Relaxed structures from a DFT study of interstitial Be at the Ga core of the 30° Shockley partial in GaAs (F-43m)

They can include metastable forms and reference structures, such as a clean host or a free molecule. Learned potentials proposed many of the starting structures, and made any amorphous part.

The defect in the dipole's cell (As288BeGa288), relaxed in r2SCAN:
577
Lattice="21.4436 -19.6645 0.9696 20.3312 19.6645 -0.8532 0 0 16.0337" pbc="T T T"
As 12.493 9.408 -0.36
Ga 28.728 10.211 -0.286
As 17.195 6.131 -0.183
As 24.154 6.117 -0.153
Ga 19.517 6.938 -0.151
Ga 26.464 6.926 -0.207
As 19.489 9.391 -0.162
As 26.428 9.38 -0.209
Ga 14.829 10.216 -0.233
Ga 21.806 10.203 -0.157
As 14.854 12.679 -0.205
Ga 17.261 3.679 -0.118
Ga 24.223 3.665 -0.1
As 21.806 12.658 -0.12
Ga 17.188 13.484 -0.128
Ga 24.116 13.473 -0.148
As 24.138 15.928 -0.072
Ga 22.024 0.397 0.042
As 17.252 15.94 -0.04
Ga 19.583 16.776 -0.015
As 12.968 -0.461 0.144
Ga 15.213 0.411 0.054
Ga 26.863 -2.853 0.235
Ga 12.986 -2.923 0.29
As 31.642 -3.575 0.392
Ga 10.729 -6.313 0.472
Ga 31.623 -6.063 0.492
As 10.757 -3.902 0.479
As 8.393 -7.017 0.598
Ga 6.101 -2.905 0.722
Ga 34 -2.812 0.87
As 6.14 -0.43 0.862
Ga 3.903 0.441 0.969
As 41.222 -0.425 1.105
Ga 38.934 0.415 1.172
As 4.218 2.884 1.207
Ga 6.58 3.686 1.269
As 34.208 -0.372 1.359
As 6.635 6.144 1.371
Ga 34.439 3.733 1.506
As 34.516 6.177 1.533
As 32.114 3.031 1.574
Ga 8.98 6.93 1.558
Ga 29.932 6.957 1.625
Ga 11.327 10.256 1.617
As 11.426 2.807 1.684
As 13.688 6.13 1.721
As 29.895 9.405 1.687
As 9.582 -0.626 1.767
Ga 13.742 3.673 1.798
Ga 27.715 3.664 1.799
As 27.631 6.124 1.785
Ga 16.017 6.944 1.805
Ga 22.994 6.931 1.85
As 16 9.401 1.785
As 22.962 9.385 1.842
Ga 18.327 10.209 1.839
Ga 25.273 10.195 1.802
As 25.263 12.648 1.836
As 30.08 -0.387 1.936
As 18.433 2.854 1.909
As 25.403 2.858 1.9
Ga 20.746 3.668 1.918
As 20.68 6.12 1.861
As 18.341 12.666 1.878
Ga 20.661 13.484 1.895
As 23.217 -0.422 2.045
Ga 25.514 0.409 2.006
As 20.71 15.94 1.98
Ga 23.027 16.772 1.961
As 16.276 -0.419 2.114
Ga 11.765 0.393 2.077
Ga 18.573 0.405 2.068
As 18.72 -16.788 2.213
Ga 21.035 -15.958 2.179
As 21.042 -3.688 2.19
Ga 16.407 -2.873 2.217
Ga 23.354 -2.871 2.19
As 21.103 -13.504 2.254
Ga 16.485 -12.679 2.315
Ga 23.423 -12.685 2.263
As 16.497 -10.228 2.337
As 23.449 -10.228 2.291
Ga 18.804 -9.411 2.292
Ga 25.774 -9.412 2.333
As 18.786 -6.958 2.275
As 25.769 -6.954 2.306
Ga 21.098 -6.141 2.258
As 14.115 -3.711 2.309
As 28.059 -3.67 2.283
Ga 30.379 -2.805 2.322
Ga 14.153 -6.166 2.353
Ga 28.096 -6.129 2.377
Ga 9.556 -3.015 2.41
As 30.448 -10.257 2.484
Ga 11.871 -9.454 2.464
As 11.86 -7.009 2.497
As 32.793 -6.931 2.534
Ga 32.19 0.722 2.519
Ga 7.235 -6.208 2.615
As 7.251 -3.762 2.672
Ga 7.494 0.411 2.748
Ga 35.136 -6.15 2.761
As 35.192 -3.689 2.852
Ga 37.55 -2.892 2.946
As 2.834 -0.427 2.978
Ga 0.552 0.419 3.04
As 37.807 -0.441 3.167
Ga 35.539 0.384 3.322
As 7.794 2.826 3.262
As 35.599 2.867 3.462
Ga 10.168 3.585 3.61
As 10.162 6.071 3.595
Ga 33.375 6.977 3.558
As 12.493 9.406 3.649
Ga 31.081 3.832 3.671
As 31.047 6.25 3.667
Ga 12.492 6.93 3.7
Ga 28.741 10.208 3.707
As 14.926 2.852 3.845
As 28.834 2.865 3.832
As 17.189 6.124 3.826
Ga 26.47 6.939 3.788
As 19.49 9.391 3.845
As 26.433 9.392 3.794
Ga 14.827 10.218 3.778
As 14.848 12.681 3.809
As 21.923 2.852 3.928
Ga 17.252 3.669 3.893
Ga 24.229 3.669 3.896
As 24.161 6.122 3.85
Ga 19.512 6.935 3.857
Ga 21.809 10.206 3.851
As 21.817 12.663 3.887
Ga 17.181 13.484 3.886
Ga 24.131 13.483 3.858
As 24.181 15.943 3.933
As 26.634 -0.421 4.046
Ga 22.057 0.402 4.038
Ga 28.919 0.394 3.96
As 17.237 15.94 3.981
Ga 19.566 16.771 4
As 19.764 -0.42 4.062
Ga 15.055 0.407 4.087
As 22.181 -16.784 4.176
Ga 17.566 -15.962 4.236
Ga 24.51 -15.953 4.187
As 17.576 -3.694 4.218
As 24.531 -3.692 4.218
Ga 19.877 -2.871 4.184
Ga 26.848 -2.864 4.249
As 12.731 -0.44 4.199
As 17.635 -13.505 4.302
As 24.582 -13.498 4.271
Ga 19.945 -12.685 4.267
Ga 26.914 -12.685 4.334
As 19.963 -10.229 4.294
Ga 22.279 -9.412 4.291
As 15.326 -6.969 4.342
As 22.265 -6.958 4.271
Ga 17.628 -6.146 4.281
Ga 24.585 -6.145 4.294
Ga 12.939 -2.89 4.301
As 13.046 -10.249 4.438
As 26.949 -10.223 4.352
Ga 15.344 -9.419 4.353
As 29.298 -6.931 4.408
As 31.661 -3.581 4.4
Ga 29.284 -9.406 4.46
Ga 10.671 -6.15 4.487
Ga 31.629 -6.066 4.501
As 10.636 -3.669 4.502
As 8.385 -7.005 4.601
Ga 6.17 -2.906 4.724
As 6.415 -0.441 4.82
Ga 34.039 -2.847 4.865
Ga 4.089 0.414 4.942
Ga 32.253 0.666 4.978
As 41.166 -0.429 5.137
Ga 38.885 0.415 5.216
As 4.245 2.872 5.205
As 34.378 -0.434 5.319
Ga 6.594 3.675 5.263
As 6.645 6.137 5.367
Ga 34.513 3.758 5.496
As 34.532 6.196 5.548
As 32.222 3.005 5.647
Ga 8.985 6.929 5.559
Ga 11.327 10.255 5.625
As 11.384 2.783 5.716
As 13.676 6.112 5.735
Ga 29.902 7.002 5.696
As 29.888 9.439 5.71
Ga 13.723 3.648 5.816
Ga 27.666 3.684 5.821
As 27.615 6.138 5.793
Ga 16.009 6.934 5.815
As 15.997 9.393 5.792
As 22.961 9.383 5.85
Ga 18.326 10.204 5.847
Ga 25.272 10.191 5.81
As 25.258 12.642 5.85
As 30.219 -0.359 5.944
As 18.439 2.855 5.914
As 25.372 2.855 5.914
Ga 20.751 3.668 5.922
As 20.682 6.12 5.867
Ga 22.995 6.93 5.854
As 18.343 12.66 5.883
Ga 20.664 13.482 5.9
Ga 18.59 0.406 6.038
Ga 25.48 0.404 6.035
As 20.718 15.939 5.98
Ga 23.035 16.777 5.956
As 16.3 -0.424 6.06
As 23.191 -0.424 6.068
As 18.712 -16.786 6.224
Ga 21.029 -15.956 6.191
As 21.038 -3.689 6.204
Ga 16.409 -2.876 6.21
Ga 23.348 -2.874 6.202
As 21.099 -13.501 6.264
Ga 16.502 -12.667 6.323
Ga 23.419 -12.678 6.274
As 23.448 -10.222 6.299
Ga 18.809 -9.407 6.304
Ga 25.775 -9.408 6.344
As 18.786 -6.955 6.289
As 25.774 -6.949 6.314
Ga 14.159 -6.166 6.347
Ga 21.097 -6.142 6.27
As 14.118 -3.713 6.286
As 28.072 -3.66 6.287
Ga 30.399 -2.791 6.32
Ga 11.624 0.381 6.274
As 16.502 -10.218 6.35
Ga 11.876 -9.45 6.44
As 11.864 -7.008 6.438
Ga 28.102 -6.122 6.384
As 30.449 -10.259 6.49
As 32.79 -6.934 6.546
Ga 7.23 -6.222 6.632
Ga 9.523 -3.014 6.627
As 7.226 -3.78 6.716
Ga 35.132 -6.152 6.78
As 35.179 -3.693 6.884
As 2.873 -0.42 6.92
Ga 37.532 -2.882 6.965
Ga 0.585 0.419 7.002
Ga 7.35 0.431 6.95
As 37.723 -0.423 7.211
As 9.515 -0.619 7.258
As 7.756 2.851 7.29
Ga 35.434 0.439 7.358
As 35.603 2.897 7.487
Ga 10.147 3.602 7.633
As 10.153 6.082 7.606
Ga 33.369 6.995 7.571
Ga 31.071 3.759 7.672
As 31.061 6.201 7.677
Ga 12.488 6.932 7.709
As 12.493 9.406 7.657
Ga 28.724 10.218 7.729
As 28.808 2.889 7.834
As 17.196 6.131 7.834
Ga 26.457 6.934 7.808
As 26.426 9.385 7.806
Ga 14.829 10.214 7.786
As 14.855 12.675 7.816
Ga 28.975 0.444 7.896
As 21.91 2.849 7.942
As 14.949 2.85 7.853
Ga 17.263 3.68 7.899
Ga 24.214 3.669 7.914
As 24.151 6.12 7.862
Ga 19.518 6.937 7.866
As 19.49 9.39 7.855
Ga 21.808 10.202 7.86
As 21.807 12.657 7.897
Ga 17.188 13.484 7.889
Ga 24.118 13.471 7.868
As 24.139 15.927 7.945
As 26.683 -0.41 8.027
As 17.252 15.94 7.979
Ga 19.583 16.775 8.004
As 19.72 -0.418 8.079
Ga 15.214 0.411 8.07
Ga 22.02 0.397 8.055
As 22.188 -16.785 8.178
Ga 24.518 -15.957 8.186
As 17.559 -3.688 8.229
As 24.537 -3.686 8.224
Ga 19.863 -2.869 8.194
Ga 26.855 -2.857 8.249
As 12.969 -0.46 8.16
Ga 17.58 -15.959 8.254
As 17.637 -13.503 8.314
As 24.585 -13.502 8.271
Ga 19.947 -12.684 8.278
Ga 26.919 -12.697 8.336
As 19.967 -10.228 8.303
Ga 22.282 -9.411 8.301
As 22.27 -6.956 8.28
Ga 17.617 -6.142 8.291
Ga 24.589 -6.141 8.302
Ga 12.987 -2.922 8.307
As 13.026 -10.221 8.449
As 26.949 -10.232 8.358
Ga 15.335 -9.414 8.363
As 15.311 -6.962 8.354
As 29.293 -6.938 8.417
As 31.643 -3.59 8.41
Ga 29.282 -9.412 8.467
Ga 10.73 -6.312 8.489
Ga 31.622 -6.072 8.511
As 10.758 -3.901 8.496
As 8.392 -7.012 8.613
Ga 6.102 -2.908 8.74
Ga 33.999 -2.817 8.88
As 6.142 -0.432 8.88
Ga 3.905 0.44 8.988
As 41.223 -0.426 9.126
Ga 38.934 0.411 9.192
As 4.218 2.883 9.225
As 34.18 -0.376 9.306
Ga 6.58 3.685 9.287
As 6.635 6.143 9.388
Ga 34.49 3.75 9.521
As 34.523 6.19 9.556
Ga 8.98 6.929 9.575
Ga 11.327 10.253 9.635
As 11.427 2.807 9.701
As 32.183 3.022 9.678
As 13.688 6.129 9.739
Ga 29.905 6.998 9.697
As 29.889 9.436 9.714
As 9.583 -0.627 9.784
Ga 13.743 3.672 9.815
As 27.618 6.137 9.805
Ga 16.018 6.943 9.823
As 16.001 9.4 9.804
Ga 25.274 10.195 9.823
As 30.036 -0.412 9.936
As 18.435 2.855 9.928
As 25.376 2.856 9.923
Ga 20.749 3.668 9.939
Ga 27.67 3.684 9.859
As 20.681 6.12 9.879
Ga 22.995 6.931 9.871
As 22.963 9.384 9.861
Ga 18.328 10.209 9.857
As 25.264 12.647 9.855
As 18.341 12.665 9.894
Ga 20.662 13.483 9.913
Ga 25.5 0.404 10.016
As 20.711 15.939 9.998
Ga 23.028 16.771 9.978
As 16.277 -0.418 10.131
As 23.205 -0.423 10.06
Ga 11.766 0.392 10.094
Ga 18.575 0.406 10.085
As 18.723 -16.79 10.236
Ga 21.036 -15.96 10.2
As 21.04 -3.689 10.207
Ga 16.408 -2.871 10.235
Ga 23.351 -2.873 10.206
As 21.103 -13.505 10.272
Ga 16.495 -12.671 10.332
Ga 23.423 -12.687 10.281
As 23.447 -10.23 10.308
Ga 18.807 -9.409 10.31
As 18.787 -6.956 10.292
As 25.765 -6.959 10.323
Ga 21.098 -6.141 10.275
As 14.116 -3.708 10.326
As 28.047 -3.679 10.297
Ga 30.367 -2.823 10.33
Ga 32.164 0.671 10.282
As 16.499 -10.222 10.355
Ga 25.771 -9.416 10.35
Ga 14.155 -6.163 10.372
Ga 28.09 -6.136 10.393
Ga 9.557 -3.016 10.428
As 30.448 -10.259 10.501
Ga 11.875 -9.447 10.489
As 11.861 -7.003 10.516
As 32.792 -6.935 10.553
Ga 7.237 -6.211 10.637
As 7.252 -3.764 10.69
Ga 35.133 -6.149 10.779
Ga 7.495 0.411 10.766
As 35.186 -3.689 10.869
Ga 37.544 -2.891 10.961
As 2.834 -0.428 10.997
Ga 0.551 0.418 11.059
As 37.777 -0.438 11.176
Ga 35.495 0.376 11.284
As 7.795 2.825 11.279
As 35.594 2.859 11.49
Ga 10.169 3.585 11.627
As 10.162 6.071 11.612
Ga 33.373 6.978 11.586
Ga 31.075 3.842 11.709
As 31.044 6.258 11.703
Ga 12.492 6.93 11.717
As 12.493 9.405 11.667
Ga 28.741 10.208 11.748
As 17.19 6.123 11.844
Ga 26.469 6.94 11.825
As 26.433 9.392 11.817
Ga 14.826 10.219 11.795
As 14.846 12.683 11.826
Ga 28.882 0.404 11.93
As 14.926 2.852 11.863
As 28.827 2.874 11.851
Ga 17.253 3.669 11.912
Ga 24.231 3.669 11.933
As 24.161 6.121 11.873
Ga 19.513 6.935 11.876
As 19.491 9.39 11.863
Ga 21.809 10.205 11.869
As 21.818 12.663 11.904
Ga 17.181 13.484 11.901
Ga 24.132 13.482 11.877
As 21.924 2.852 11.953
As 17.235 15.94 11.994
As 24.182 15.942 11.95
Ga 19.564 16.772 12.016
As 19.764 -0.42 12.081
As 26.61 -0.423 12.059
Ga 15.056 0.407 12.105
Ga 22.058 0.402 12.059
As 22.181 -16.785 12.196
Ga 24.51 -15.954 12.205
As 17.576 -3.694 12.236
As 24.527 -3.694 12.235
Ga 19.877 -2.872 12.203
As 12.732 -0.439 12.217
Ga 17.562 -15.965 12.257
As 17.631 -13.508 12.321
As 24.582 -13.499 12.288
Ga 19.942 -12.688 12.285
As 19.961 -10.231 12.312
Ga 22.277 -9.414 12.308
As 22.263 -6.959 12.289
Ga 17.628 -6.147 12.299
Ga 24.583 -6.147 12.312
Ga 12.939 -2.89 12.32
Ga 26.843 -2.865 12.263
Ga 26.914 -12.686 12.351
As 26.948 -10.224 12.369
Ga 15.344 -9.419 12.372
As 15.325 -6.97 12.361
As 29.295 -6.933 12.425
As 31.653 -3.582 12.412
As 13.046 -10.249 12.46
Ga 29.282 -9.407 12.477
Ga 10.671 -6.15 12.509
Ga 31.626 -6.067 12.516
As 10.637 -3.669 12.52
As 8.385 -7.005 12.627
Ga 6.171 -2.907 12.742
Ga 32.225 0.733 12.743
As 6.416 -0.442 12.837
Ga 34.024 -2.831 12.874
Ga 4.09 0.414 12.959
As 41.153 -0.427 13.15
Ga 38.867 0.416 13.221
As 4.247 2.871 13.223
As 34.324 -0.407 13.312
Ga 6.595 3.676 13.28
As 6.646 6.138 13.384
Ga 34.453 3.732 13.512
As 34.519 6.175 13.572
Ga 8.985 6.93 13.576
Ga 11.327 10.257 13.642
As 11.384 2.783 13.733
As 32.144 3.027 13.741
As 29.894 9.412 13.74
Ga 13.722 3.648 13.833
As 13.676 6.112 13.752
As 27.625 6.129 13.816
Ga 16.009 6.934 13.831
Ga 29.927 6.966 13.772
As 15.997 9.394 13.809
Ga 25.272 10.191 13.833
As 30.195 -0.348 13.908
As 18.439 2.854 13.933
As 25.398 2.859 13.942
Ga 20.751 3.667 13.944
Ga 27.709 3.671 13.888
As 20.682 6.12 13.886
Ga 22.996 6.93 13.876
As 22.961 9.382 13.869
Ga 18.326 10.204 13.863
As 25.258 12.641 13.869
As 18.343 12.661 13.899
Ga 20.664 13.483 13.916
As 20.717 15.94 13.995
Ga 23.034 16.778 13.972
As 16.3 -0.425 14.078
As 23.193 -0.424 14.09
Ga 18.591 0.405 14.058
Ga 25.481 0.41 14.058
As 18.707 -16.787 14.244
Ga 21.026 -15.957 14.209
As 21.039 -3.69 14.222
Ga 16.409 -2.878 14.228
Ga 23.35 -2.874 14.22
As 21.097 -13.502 14.281
Ga 16.486 -12.679 14.34
Ga 23.417 -12.678 14.291
As 23.448 -10.222 14.316
Ga 18.804 -9.412 14.322
As 18.784 -6.959 14.307
As 25.774 -6.948 14.331
Ga 21.095 -6.143 14.288
As 14.118 -3.716 14.304
As 28.071 -3.656 14.301
Ga 30.394 -2.782 14.328
Ga 11.624 0.381 14.291
As 16.496 -10.228 14.368
Ga 25.774 -9.407 14.361
Ga 14.158 -6.17 14.366
Ga 28.102 -6.119 14.4
As 30.45 -10.258 14.507
Ga 11.872 -9.457 14.466
As 11.864 -7.013 14.457
As 32.789 -6.929 14.562
Ga 9.523 -3.014 14.645
Ga 7.229 -6.221 14.654
As 7.225 -3.779 14.735
Ga 35.129 -6.141 14.794
As 35.172 -3.677 14.896
As 2.869 -0.419 14.935
Ga 37.53 -2.887 14.979
Ga 0.58 0.42 15.014
Ga 7.351 0.432 14.967
As 37.72 -0.429 15.224
As 9.515 -0.619 15.275
As 7.757 2.852 15.307
Ga 35.438 0.437 15.374
As 35.579 2.897 15.503
Ga 32.192 0.852 15.646
Ga 10.147 3.603 15.649
As 10.153 6.083 15.623
Ga 33.318 6.955 15.589
Be 31.065 3.751 15.711
As 31.07 6.021 15.696
Ga 12.488 6.934 15.725
Ga 28.969 0.495 15.917
As 14.947 2.85 15.869
As 28.965 2.939 15.852
As 26.695 -0.405 16.048
As 21.915 2.848 15.96
As 19.722 -0.42 16.098
As 22.188 -16.785 16.193
Ga 24.518 -15.956 16.202
As 17.558 -3.693 16.246
As 24.543 -3.683 16.242
Ga 19.862 -2.872 16.212
Ga 17.563 -15.963 16.269
As 17.63 -13.506 16.33
As 24.585 -13.501 16.287
Ga 19.942 -12.687 16.295
As 19.965 -10.23 16.32
Ga 22.281 -9.411 16.318
As 22.271 -6.955 16.297
Ga 17.612 -6.148 16.309
Ga 24.591 -6.138 16.319
Ga 26.92 -12.695 16.352
As 26.951 -10.23 16.375
Ga 15.323 -9.43 16.38
As 15.307 -6.973 16.371
As 29.295 -6.932 16.434
As 13.018 -10.25 16.466
Ga 29.283 -9.409 16.484
